First-principles data

Compound, Case, Functional, Remark, Number of broken back bonds in the cell
"hydroxylated α-quartz SiO2(0001) with 9.7 geminal silanols per nm², after adsorption of 4.2 HF per nm²", surface unit cell of 1.44 nm², r2SCAN+rVV10, "a rebuilt layer, which a real surface needn't reach", 1
clean RuAl(110) surface after uptake of 12.0 S atoms/nm², surface unit cell of 1.00 nm², r2SCAN+rVV10, "a rebuilt layer, which a real surface needn't reach; r2SCAN+rVV10's magnetism here may be an artefact", 14
"Si(110), with one H on each top Si atom, after adsorbing 1.6 HF per nm²", 1.25 nm² cell, r2SCAN+rVV10, "a rebuilt layer, which a real surface needn't reach", 2
"initially bare Mo(110), after adsorbing 10.7 F per nm²", 0.84 nm² cell, r2SCAN+rVV10, -, 0.0
"hydroxyl-covered MgO(111) with a starting bridging OH coverage of 13.1 nm⁻², after HF adsorption to 1.1 nm⁻²", surface unit cell of 0.92 nm², r2SCAN+rVV10, "a rebuilt layer, which a real surface needn't reach", 3
"initially bare bixbyite In2O3(111), after replacing 10.1 O per nm² by S", surface unit cell of 1.78 nm², r2SCAN+rVV10, "a rebuilt layer, which a real surface needn't reach", 1
clean Cu(110) surface after uptake of 8.4 H atoms/nm², surface unit cell of 0.72 nm², r2SCAN+rVV10, -, 0.0
OH-terminated a-Al2O3 with 7.2 HCl/nm² adsorbed (rearranged structure), surface unit cell of 1.11 nm², r2SCAN+rVV10, "a rebuilt layer, which a real surface needn't reach; one patch of a glass that a learned potential made", 3
initially bare β-Si3N4(10-10) surface after substitution of 3 F for each of 4.5 N atoms per nm², surface unit cell of 1.32 nm², r2SCAN+rVV10, "a rebuilt layer, which a real surface needn't reach", 15
initially uncovered monoclinic-phase ZrO2 (-111) facet following adsorption of 6.8 HCl per square nanometre, surface unit cell of 1.33 nm², r2SCAN+rVV10, "a rebuilt layer, which a real surface needn't reach", 6
"hydroxylated monoclinic HfO2 (001) surface with 7.6 bridging OH/nm², after uptake of 7.6 HF/nm²", surface unit cell of 1.05 nm², r2SCAN+rVV10, "a rebuilt layer, which a real surface needn't reach", 4
"initially bare (10-10) surface of wurtzite ZnO, with 1.5 nm⁻² O each replaced by 2 Br", surface unit cell of 1.34 nm², r2SCAN+rVV10, -, 0.0
"O/Ge(100), coverage 1.6 O nm⁻², adsorbed on the clean p(2×2) buckled-dimer reconstruction", surface unit cell of 1.28 nm², r2SCAN+rVV10, "a rebuilt layer, which a real surface needn't reach", 2
"(0001) surface of AlN, three quarters of its topmost aluminum atoms capped by NH2 and the remainder by NH3, after exchanging 6.0 NH2 per square nanometer for bromine", surface unit cell of 1.00 nm², r2SCAN+rVV10, "a rebuilt layer, which a real surface needn't reach; the polar slab has an unscreened field", 3
"(0001) surface of GaN, three quarters of its topmost gallium atoms capped by NH2 and the remainder by NH3, after exchanging 5.7 NH2 per square nanometer for fluorine", surface unit cell of 1.05 nm², r2SCAN+rVV10, the polar slab has an unscreened field, 0.0
hydroxylated anatase TiO2(001) with 4.7 × 10¹⁴ terminal OH cm⁻² and 0.8 × 10¹⁴ adsorbed HCl cm⁻², surface unit cell of 1.28 nm², r2SCAN+rVV10, "a rebuilt layer, which a real surface needn't reach", 1